Calculated properties

Crystal	System	Method	Remark	Result	lab value
H-covered 4H-SiC(000-1)	reaction SiHCl(g) + H* → SiH2Cl* (insertion in a surface bond) at a surface C atom, 0.98 nm² cell	r2SCAN+rVV10	-	d(Si-C) of the new bond, product 1.85 Å; d(Si-H) of the new bond, product 1.48 Å	-
non-crystalline In–Ga–Zn oxide with [In]:[Ga]:[Zn] = 1:1:2	O atom (neighbours Ga at 1.83 Å (which has 4 O), Ga at 1.84 Å (4 O), In at 2.32 Å (5 O); 2.65 Å from the defect) at interstitial H (charge -1; as H on metal; nearest metals Zn at 1.7 Å, In at 1.9 Å, Zn at 3.2 Å, Ga at 3.3 Å and Ga at 3.3 Å)	LAK on r2SCAN geometries	such values missed their lab check; a learned potential made the glass; usually not the lowest form at this charge	¹⁷O QCC (C_Q) 4.57 MHz; quadrupolar asymmetry parameter ηQ 0.53	-
zinc blende GaAs	C_Ga	HSE06	spin-orbit coupling matters here, and is left out; this method missed its lab check	E(+/0) - E_VBM 1.06 eV; E_CBM - E(+/0) 0.30 eV	GaAs (F-43m): defect level below the conduction band = 5.913 meV (for C, donor, Ga site), defect level below the conduction band = 6 meV, or 0.006 eV (for C, donor)
dissociative attachment of a free electron to GaClBr2 (gas phase, products GaClBr⁻ and Br)	-	B2GP-PLYP-D3(BJ)//ωB97X-D3(BJ)	not checked against measurements	reaction threshold energy from thermochemistry at 0 K 0.46 eV	-
one Mo adatom on the Ir(111) surface biaxially compressed by 1.5%	-	PBEsol	the same calculation in r2SCAN+rVV10 missed its lab check on metal adatoms	Eb of the adatom relative to the free atom (negative = bound) -5.617 eV	-
β-ZrF4(-111)	reaction Zr* + F* + SiI4(g) → ZrI* + SiFI3(g) at a top Zr atom (originally bonded to 6 F), 1.80 nm² cell	r2SCAN+rVV10	not checked against measurements	ligand-uptake reaction energy -0.17 eV	-
amorphous InGaZnO4 with 6.9 OH groups/nm²	O atom (in AlClHO; bonded to H and Al, and to Zn of the surface) of the adsorbed product of the step O-AlCl2* + H2O → O-AlCl(OH)* + HCl (earlier: AlCl3 monomer binds at O-H and loses Cl as HCl), adsorbed at a surface density of 0.86 × 10¹⁴ per cm²	PBEsol ΔSCF on r2SCAN+rVV10 geometries	its lab check passed, but had no case like this; one small patch, and a learned potential made the glass; the surface is metastable, as it has a lower form; the product may have lower forms	O 1s core-electron binding energy (CEBE) from the adsorbate-free substrate's vacuum level on a scale anchored to one measured line 536.62 eV; O 1s core-level shift with respect to the substrate line 1.97 eV	-
amorphous HfO2 with 6.7 OH/nm²	reaction Ru(C6H6)(chd) → Ru(C6H6)* + chd (Ru(C6H6)(chd) = (benzene)(1,3-cyclohexadiene)ruthenium), 10 Pa gas pressure, 1.19 nm² cell	transition-state theory on HSE06-D3(BJ)//r2SCAN+rVV10	r2SCAN+rVV10 missed its lab check on sticking probabilities; a higher saddle may lie on the way; a lower path may exist; a structure isn't fully relaxed; crowded by its periodic images; one patch of a glass that a learned potential made; the saddle covers only part of the step; the saddle may be that of another motion; with estimated vibrations	lg(r_net / s⁻¹) per site, competing pathways excluded, T = 150 °C -22.4; lg(r_net / s⁻¹) per site, competing pathways excluded, T = 250 °C -16.2; lg(r_net / s⁻¹) per site, competing pathways excluded, T = 350 °C -13.7; lg(r_net / s⁻¹) per site, competing pathways excluded, T = 450 °C -12.1	-
a Si dangling bond (backed by two Si and one O) with Al in place of the Si near the interface of HfO2/SiO2 on Si(001)	0.6 Å into the Si from interface 1, the upper (001) face of Si against SiO2	r²SCAN	one site in one model; shallow levels aren't counted	equilibrium charge state for any Fermi level position in the Si gap 0.00 e	-
the reaction cyclo[CH(SiI3)CHCHCHCH]* → cyclo[CH(SiI2)CHCHCHCH]* + I* on Si-terminated tetragonal MoSi2(112)	-	harmonic transition-state theory on r2SCAN+rVV10//rev-vdW-DF2	the same calculation in rev-vdW-DF2 missed its lab check on barriers; the barrier may be too low, as DFT didn't follow the whole path	base-10 logarithm of the forward reaction rate constant in s⁻¹ at 200 °C 6.4; base-10 logarithm of the forward reaction rate constant in s⁻¹ at 300 °C 7.5; base-10 logarithm of the forward reaction rate constant in s⁻¹ at 400 °C 8.3; log10 γ at 300 °C, γ = reaction probability per gas-surface collision 0.0	-
Mo(CO)5* on a-SiO2 (4.1 OH/nm², formed via Mo(CO)6 → Mo(CO)5* + CO)	H2 adsorbed, 10 Pa gas pressure, 1.45 nm² cell	transition-state theory on r2SCAN+rVV10	not checked against measurements; one patch of a glass that a learned potential made; the slab has a lower form	log10 of the equilibrium site occupancy (fraction of sites) by the intact molecule at 250 °C, neglecting reactions -6.3	-
an isolated pair of neutral I and Cs atoms	lowest electronic state found, relative to the separate atoms	scalar-relativistic LDA	not checked against measurements	interatomic potential at 0.35 Å 10312.8 eV; interatomic potential at 0.4 Å 7189.5 eV; interatomic potential at 0.45 Å 5151.0 eV; interatomic potential at 0.5 Å 3781.8 eV; interatomic potential at 0.6 Å 2086.9 eV; interatomic potential at 0.7 Å 1259.1 eV	-